Calculated properties

r²SCAN run on V2Hf (space group I4/mmm, #139) finished: DOS at the Fermi level (SOC included) = 0.90 per eV per atom, cohesive energy Ec including the spin-orbit interaction = 5.09 eV atom⁻¹
r²SCAN run on Pd3SbO8 (space group R-3m, #166) finished: DOS at the Fermi level (SOC included) = 0.29 per eV per atom
r²SCAN run on Al2CuTa (space group P4/mmm, #123) finished: DOS at the Fermi level (SOC included) = 0.25 per eV per atom, cohesive energy Ec including the spin-orbit interaction = 4.93 eV atom⁻¹
r²SCAN run on CrNbTa4 (space group P4/mmm, #123) finished: DOS at the Fermi level (SOC included) = 1.09 per eV per atom, cohesive energy Ec including the spin-orbit interaction = 6.60 eV atom⁻¹
r²SCAN run on SnAl2Au4 (space group R-3m, #166) finished: DOS at the Fermi level (SOC included) = 0.26 per eV per atom
r²SCAN run on Ti2HfSi (space group Cmcm, #63) finished: DOS at the Fermi level (SOC included) = 0.86 per eV per atom, cohesive energy Ec including the spin-orbit interaction = 5.53 eV atom⁻¹
r²SCAN run on Sr2Al3Sn (space group R-3m) finished: DOS at the Fermi level (SOC included) = 0.43 per eV per atom
r²SCAN run on Ir2Ni8Mo (space group P-1, #2) finished: DOS at the Fermi level (SOC included) = 1.06 per eV per atom
r²SCAN run on HfTi2MnCo8 (space group R3m) finished: DOS at the Fermi level (SOC included) = 0.79 per eV per atom, cohesive energy Ec including the spin-orbit interaction = 4.88 eV atom⁻¹
r²SCAN run on AuCu4Sr2Sb3 (space group P-4m2, #115) finished: DOS at the Fermi level (SOC included) = 0.26 per eV per atom
r2SCAN+rVV10 run on Ba4RhTeI2 (space group P2/m) finished: DOS at the Fermi level (SOC included) = 0.48 per eV per atom
r²SCAN run on Zr2CTe (space group P63/mmc) finished: DOS at the Fermi level (SOC included) = 0.21 per eV per atom
r²SCAN run on Al6Cu5Ir (space group Immm, #71) finished: DOS at the Fermi level (SOC included) = 0.18 per eV per atom, cohesive energy Ec including the spin-orbit interaction = 4.31 eV atom⁻¹
r²SCAN run on Cr3Ta2Si (space group P63/mmc, #194) finished: DOS at the Fermi level (SOC included) = 0.31 per eV per atom, cohesive energy Ec including the spin-orbit interaction = 5.31 eV atom⁻¹
r²SCAN run on Sn4AuPd2 (space group R-3m, #166) finished: DOS at the Fermi level (SOC included) = 0.34 per eV per atom
r²SCAN run on SnFeSc2C (space group P4/mmm, #123) finished: DOS at the Fermi level (SOC included) = 0.33 per eV per atom